Computed values

HSE run on CuAgHgSiSe2Te2 in Aem2 (remark: doubtful: it includes the strain energy of another functional's geometry) finished: ΔH_mix relative to Cu2HgSiSe2Te2 (Aem2) and Ag2HgSiSe2Te2 (Aem2) = -10.28 meV/atom